Simulation summary

Sn2SSe in R-3m, on the lattice of Pb2SSe / MACE-MPA-0 (machine-learned potential) / bulk modulus 35 GPa